DFT results

formula & symmetry & case & method & remark & result \\
\hline
gas-phase electron–BH(OH) collision process yielding the B(OH)⁺ fragment ion, a neutral H atom and 2 free electrons & - & - & CCSD(T)//ωB97X-D3(BJ) & not checked against measurements & thermodynamic threshold energy at 0 K 12.02 eV \\
SiH3F(a) → SiH2F(a) + H(a) on NiSi(111)-Ni/Si & - & - & harmonic transition-state theory on r2SCAN+rVV10//rev-vdW-DF2 & the same calculation in rev-vdW-DF2 missed its lab check on barriers; no saddle was found on the path & log₁₀ of the forward rate constant k_f (s⁻¹) at 200 °C 11.4; log₁₀ of the forward rate constant k_f (s⁻¹) at 300 °C 11.7; log₁₀ of the forward rate constant k_f (s⁻¹) at 400 °C 11.8; log10 of the reverse rate coefficient in s⁻¹ per surface site at 300 °C, for unit coverages of the reacting species 0.4; log10 of the fraction of gas-phase collisions with the surface that lead to reaction at 300 °C -0.7 \\
quartz (SiO2) & P3221 & Na–C defect pair (Na_i–C_Si), charge +1, atom: O with 1 C at 1.42 Å, 1 Si at 1.67 Å and 1 Na at 2.25 Å, 1.4 Å from the defect & HSE06 ΔSCF on r2SCAN geometries & such values missed their lab check & E_B(O 1s) − E_B(O 1s, perfect crystal) 1.51 eV \\
the reaction cyclo[CH(O)CHCHCHCHCH]* + O* → cyclo[CCHCH(O)CHCHCH]* + OH* on Ru(10-15) & - & - & rev-vdW-DF2 & not checked against measurements & ΔE of reaction with adsorbates at infinite separation 0.42 eV \\
gas-phase reaction Al(N(CH3)2)2Cl → Al(N(CH3)2)(CH3N)Cl + CH3 & - & - & a collision-limit estimate on ωB97M-V//PBE0-D3(BJ) with Lindemann falloff & not checked against measurements & log₁₀ k_ub (s⁻¹), upper bound at T = 300 °C and p(N2) = 100 Pa -13.2 \\
tetragonal P42/nmc ZrO2 with Ta substituting 12.5% of the cation sites and N substituting 6.25% of the anion sites & - & cell and ions relaxed to zero stress, single Zr28Ta4O60N4 SQS cell & HSE06 & not checked against measurements & calculated electronic band gap (counting any defect levels) 4.98 eV \\
a single Mo adatom on W(110) under 3% of biaxial compression & - & - & r2SCAN+rVV10 & this method missed its lab check on metal adatoms & E_b of the adatom relative to the free atom (negative = bound) -5.125 eV \\
the reaction Ti(N(CH3)2)* + H* → Ti* + HN(CH3)2* on Si/Ti-terminated C54-TiSi2(131) (axes a < b < c) & - & - & harmonic transition-state theory on r2SCAN+rVV10//rev-vdW-DF2 & the same calculation in rev-vdW-DF2 missed its lab check on barriers & log10 of the forward rate constant in site⁻¹ s⁻¹ at 200 °C and unit coverages -0.6; log10 of the forward rate constant in site⁻¹ s⁻¹ at 300 °C and unit coverages 1.8; log10 of the forward rate constant in site⁻¹ s⁻¹ at 400 °C and unit coverages 3.4; log10 of the reverse rate coefficient in s⁻¹ per surface site at 300 °C, for unit coverages of the reacting species 6.3 \\